Computed values

According to SevenNet-0 (machine-learned potential), La4SnTeSe2 [I4/mmm, No. 139] has a ΔHf of -1.57 eV atom⁻¹.
According to LDA+U, C10H24Cu2N4O8 [P-1, No. 2] (at 2 GPa) (remark: not the ground state) has a total magnetic moment per atom of 0.04 μ_B/atom.
According to PET-OMat-S (machine-learned potential), Mg4CdSe2Te3 [R3m, No. 160] has a bulk modulus B of 37 GPa.
At the rVV10 level, Hf4ZrSTe9 [Cm, No. 8] shows a computed E_gap of 0.00 eV.